Formula	Case	Functional	Remark	Mean Born effective charge of Ti along a [e]	Mean Born effective charge of Ti along b [e]	Mean Born effective charge of Ti along c [e]	Mean Born effective charge of Sb along a [e]	Mean Born effective charge of Sb along b [e]	Mean Born effective charge of Sb along c [e]
rutile TiO2 with 1 La for Ti and 1 Sb for Ti in 16 formula units	lowest arrangement found, stress-free, space group P1, the ideal rutile cell's axes a ≤ b	PBEsol on r2SCAN+rVV10 geometries	not checked against measurements; the rutile cell is partly reconstructed; the rutile cell can't hold a distortion that may lower it	5.85	5.91	6.97	5.53	5.56	5.84